First-principles data

With r²SCAN with half a core hole, we obtain for a hydroxyl's O at interstitial H (charge +1) in amorphous In-Ga oxide (In:Ga = 1:2) (remark: such values missed their lab check; a learned potential made the glass; some sites aren't minima in HSE06; some sites include a lasting rearrangement of the glass) a site-averaged oxygen K-edge X-ray absorption centroid shift (10 sites bonded to 1 indium and 1 gallium atoms, each referenced to the same atom without the defect) of 1.43 eV and a site-averaged oxygen K-edge X-ray absorption centroid shift (4 sites bonded to 1 indium and 2 gallium atoms, each referenced to the same atom without the defect) of 1.28 eV.